{"compound": "HfSi2PoO8", "space_group": "I-4m2", "system": "gap: HSE06, wavelength: 589, thickness: 500", "method": "an independent-particle absorption spectrum (r²SCAN, shifted to HSE06's gap)", "Abbe number": 37.8}